Computed values

When CH3C(CH2)C(CH3)CHO* + O* → CH3C(CH)C(CH3)CHO* + OH* on Ru(10-15) is calculated with harmonic transition-state theory on rev-vdW-DF2 (remark: this method missed its lab check on barriers), the common logarithm of the rate constant of the forward reaction in s⁻¹ per site, at 200 °C and unit coverages is -6.1, the common logarithm of the rate constant of the forward reaction in s⁻¹ per site, at 300 °C and unit coverages is -2.7, the common logarithm of the rate constant of the forward reaction in s⁻¹ per site, at 400 °C and unit coverages is -0.3 and the 300 °C reverse rate constant per site at unit coverages, log10(k/s⁻¹) is 2.5.